formula, symmetry, case, theory, remark, result
cubic boron arsenide, -, "interstitial Cu atom, charge +1, defect conc. 1E20 cm-3, w/o free-carrier scattering", r²SCAN + T-matrix and Boltzmann transport, this method missed its lab check on dopants that give free carriers, "lattice thermal conductivity at 300 K (with only the defect's force-constant change, as if it had no mass) 205 W/(m K)"
ordered Ga0.125Al0.875N, "Cm, monoclinic", "Ru-for-Ga substitution, chemically ordered alloy, growth conditions giving the lowest formation energy, Δμ(Ru) = -0.79 eV, Δμ(Ga) = -0.27 eV with respect to elemental Ru and Ga", r²SCAN with HSE06 band edges, not checked against measurements, formation energy with Fermi level at valence band top (charge +2) 1.49 eV; formation energy with Fermi level at valence band top (charge +1) 2.53 eV; formation energy with Fermi level at valence band top (charge 0) 5.44 eV; formation energy with Fermi level at valence band top (charge -1) 9.08 eV; formation energy with Fermi level at valence band top (charge -2) 13.38 eV; formation energy with Fermi level in mid gap 5.15 eV
amorphous SiO2 with an OH coverage of 4.1 nm⁻², -, "etch step (*O)2SiF2 + HF(g) + H2O(g) → (*O)SiF3 + *OH + H2O(g) (HF breaking the Si-O back bond, with H2O as the proton's relay), Si site, starting bonds (Å): F 1.58, F 1.58, O 1.59, O 1.61, cell 1.45 nm²", transition-state theory on ωB97M-V//r²SCAN+rVV10 with a CCSD(T) cluster correction, "r2SCAN+rVV10 missed its lab check on barriers; one patch of a glass that a learned potential made; one site of one small amorphous model; the products lie above the transition state; the reference surface relaxed to a lower form; the surface is metastable, as it has a lower form", "log10 of the rate constant of crossing the barrier in s⁻¹ (from the adsorbed state, 25 °C) -1.9; log10 of the rate constant of crossing the barrier in s⁻¹ (from the adsorbed state, 250 °C) 3.7; log10 of the rate constant of crossing the barrier in s⁻¹ (from the adsorbed state, 600 °C) 6.6"
amorphous In-Ga-Zn oxide (In:Ga:Zn = 1:3:2), -, "Ga atom (bonded to 4 O; 3.49 Å from the defect) at interstitial H (charge -1; as H on metal; nearest metals Zn at 1.7 Å, In at 1.8 Å, Ga at 2.8 Å, In at 3.2 Å and Zn at 3.2 Å)", LAK on r²SCAN geometries, such values missed their lab check; a learned potential made the glass; the structure isn't a minimum in HSE06; usually not the lowest form at this charge, quadrupole coupling C_Q of ⁷¹Ga 19.6 MHz
intermediate in the gas-phase ligand-exchange reaction TiBr4 + AlH3 → TiHBr3 + AlH2Br, -, "singlet spin state, old bonds retained alongside the new", ωB97M-V//ωB97X-D3(BJ), not checked against measurements, enthalpy at 298 K relative to the separated reactants -73.2 kJ/mol
"GaAs(110), with one OH on each top Ga and one H on each top As", -, "etch step *AsH + HF(g) → F (on 1 Ga) + *AsH-H (HF splitting its H-F bond), 1.35 nm² supercell", transition-state theory on rev-vdW-DF2//r²SCAN+rVV10, "not checked against measurements; a higher saddle may lie on the way; the surface is metastable, as it has a lower form", "log10 of the rate of crossing the barrier in s⁻¹ (from the gas at 1 Torr, per free site, 250 °C) -5.9; log10 of the rate of crossing the barrier in s⁻¹ (from the gas at 1 Torr, per free site, 600 °C) -2.7; log10 of the rate constant of crossing the barrier in s⁻¹ (from the adsorbed state, 25 °C) -15.2; log10 of the rate constant of crossing the barrier in s⁻¹ (from the adsorbed state, 250 °C) -3.4; log10 of the rate constant of crossing the barrier in s⁻¹ (from the adsorbed state, 600 °C) 2.8"
single Ru adatom on W(110) with 0.25 ML Mg substituted into the top layer, -, -, transition-state theory on PBEsol with r²SCAN+rVV10's prefactor, not checked against measurements; the added element's arrangement is assumed, rate per path of hopping in the easiest direction (25 °C) 8.2e-24 s⁻¹; rate per path of hopping in the easiest direction (100 °C) 1.2e-16 s⁻¹; rate per path of hopping in the easiest direction (250 °C) 1.8e-08 s⁻¹; rate per path of hopping in the easiest direction (400 °C) 0.00061 s⁻¹
gas-phase reaction CBr2I2⁻ → CBrI2⁻ + Br, -, -, ωB97M-V//ωB97X-D3(BJ), not checked against measurements, dissociation energy at 0 K 1.69 eV
the gas-phase reaction Te(NEt2)2 + NH3 → Te(NH2)(NEt2) + HNEt2, -, -, PBE0-D3(BJ), -, magnitude of the transition state's imaginary frequency 845 cm-1; N-H distance in the transition state (breaking bond) 1.425 Å; Te-N distance in the transition state (breaking bond) 2.184 Å; N-H distance in the transition state (forming bond) 1.171 Å; Te-N distance in the transition state (forming bond) 2.396 Å
neutral B atom interacting with a neutral Sb atom in vacuum, -, "lowest state found, positive when the dipole vector (− to +) points toward Sb", scalar-relativistic r²SCAN, -, dipole moment (0.9 Å apart) 0.89 D; dipole moment (1 Å apart) 1.08 D; dipole moment (1.1 Å apart) 1.04 D; dipole moment (1.2 Å apart) 0.83 D; dipole moment (1.3 Å apart) 0.58 D; dipole moment (1.4 Å apart) 0.37 D
"hydrogenated amorphous carbon (a-C:H, 36 at.% H, C96H54 cell)", -, one NO molecule, transition-state theory on r²SCAN on r²SCAN+rVV10 geometries, "not checked against measurements; the glass is a bond-switching model; the search can miss sites where the gas takes an electron or reacts; may hold only below about 10^5 Pa; uncertain by an order of magnitude or more; a real film may be far more permeable; in some cells a lower path may be missing, or the barrier is only a lower bound for its path, or the gas reacts beyond the saddle", "log10 of the permeability in mol/(m s Pa) (dilute gas, 25 °C, median over 5 cells) -41.7"
a-InGaZnO4 obtained at a quenching rate of 3 K ps⁻¹, -, "O atom (bonded to 2 In, 1 Ga and 1 Zn at 1.87 to 2.29 Å), pristine, quenched model 8", r²SCAN with semicore states, such values missed their lab check; a learned potential made the glass, quadrupole coupling C_Q of ¹⁷O -2.12 MHz
H2(a) → 2 H(a) step on an Al3Ta(110) slab with Al termination, -, -, RPBE//rev-vdW-DF2, -, activation barrier from the adsorbed reactant 1.08 eV; energy of the transition state relative to the gas-phase reactant 1.09 eV
unsupported (-111) nanosheet comprising 6 cationic layers of m-Hf0.5Zr0.5O2 (P21/c), -, "Hf and Zr in alternate planes, bare, doped with 2 N for O and 1 O vacancy per 44 Å² cell, dopants in the second cation layer", PBEsol on r²SCAN+rVV10 geometries, not checked against measurements; includes a move of the O vacancy to the surface, solution energy (taking up NH3 and giving off H2O) 2.507 eV per N; change on doping in the vacuum-level step (face near the dopants minus far face) -0.52 eV
Li2AuGa, "F-43m, cubic", cell and coordinates from the r²SCAN meta-GGA, LAK + Boltzmann transport with a constant mean free path, the same calculation in r2SCAN missed its lab check, ordinary weak-field Hall coefficient at 295 K (negative if electron-like) 0.553 ×10⁻¹⁰ m³/C
carbon, "Fd-3m, cubic", "Cl at a substitutional site, spin-3/2 center with charge 0 and roughly C_2v symmetry", r²SCAN on HSE06 geometries, the ground state is unsure, net spin on all the C atoms 2.44 electrons; net spin on all the Cl atoms 0.56 electrons
Ti on N's site in free-standing monolayer h-BN, -, -, HSE06, "the same atoms are lower as another defect; such sites, shapes and spins missed their lab check", "distance from the Ti atom to its nearest neighbour, B (charge 0) 2.15 Å; Bader charge of the Ti atom (charge 0) 0.87 e; net spin moment (charge -1) 0.0 μB; distance from the Ti atom to its nearest neighbour, B (charge -1) 2.14 Å; Bader charge of the Ti atom (charge -1) 0.60 e"
bare Ru(0001), -, "reaction OMe* → H2C=O* + H* (ligand's decomposition on a metal; following MeOH → OMe* + H), 1.01 nm² cell", rev-vdW-DF2//r²SCAN+rVV10, not checked against measurements, reaction energy 0.00 eV
aqueous equilibrium [AuI2]⁻ + I⁻ ⇌ [AuI3]²⁻, -, -, ωB97M-V/SMD//B3LYP-D4 with 12 explicit outer waters plus a DLPNO-CCSD(T) correction found without them, the same calculation in ωB97M-V/SMD missed its lab check; the method's mean absolute error on like measurements is 2.3 log units; a species often fell apart among outer waters, log10 of the binding constant at 25 °C -7.0
the reaction CH3C* → CH2C* + H* on Ir(111), -, -, rev-vdW-DF2, -, C-H distance in the transition state (breaking bond) 1.57 Å; magnitude of the transition state's imaginary frequency (rigid slab) 736 cm-1; net Bader charge on the adsorbate in the transition state -0.22 e; zero-point correction to the forward barrier -0.13 eV
gaseous Ir(iPr-amd)(CO), -, "name: carbonyl(N,N'-diisopropylacetamidinato)iridium", ωB97M-V//ωB97X-D3(BJ), not checked against measurements, vertical ionization energy 6.83 eV; adiabatic ionization energy 6.56 eV; vertical electron affinity 0.68 eV; adiabatic electron affinity 1.18 eV; anion vertical detachment energy 1.66 eV
"aqueous cleavage of the Si-O bond of Si(OH)-O at a corner of the cube Si8O12, whose other corners bear H (a cluster model of SiO2) by HF with H3O⁺", -, "3 more waters included explicitly, 1 mol dm⁻³ etchant with its components already associated, proceeds associatively", PBE0-D3(BJ)/SMD//B3LYP-D4, this method missed its lab check, "Gibbs energy barrier at 25 °C (largest rise from the reactants or any minimum reached first) 90.4 kJ/mol; log10 of the Eyring rate per bond in s⁻¹ (25 °C, 1 mol/L of preassociated etchant) -3.0"
"the aqueous cleavage of the Si-O bond of Si(OH)-O at a corner of the cage Si4O6, whose other corners bear H (a cluster model of SiO2) by water", -, "3 further explicit waters, in pure water, associative path", ωB97M-V/C-PCM//B3LYP-D4, this method missed its lab check; the change with temperature is unreliable, "log10 of the Eyring rate per bond in s⁻¹ (80 °C, in pure water) 0.7; log10 of the Eyring rate per bond in s⁻¹ (160 °C, in pure water) 1.3"
SiO2 on Si0.75Ge0.25(110) pseudomorphic to Si, -, "Si dangling bond (backed by three Si, a centre of the Pb family) near the interface, 0.9 Å into the Si0.75Ge0.25 from interface 1, total charge 0, reaction: Si• + HF → Si-F + H", RPBE, "one path at one site in one model; the released atom ends up bonded, not free; not checked against measurements", energy of the initial state relative to the neutral dangling bond alone and HF in the gas 0.40 eV; energy of the transition state relative to the neutral dangling bond alone and HF in the gas 1.32 eV; energy of the final state relative to the neutral dangling bond alone and HF in the gas 0.21 eV; reaction energy from separated reactants to separated products 0.55 eV